Computed values

SrPd2Bi [R-3m], Mg substituting for Bi, 1 in 8 by MS1 (remark: doubtful) => density of states within about 0.4 eV of the Fermi energy 0.444 states/eV per atom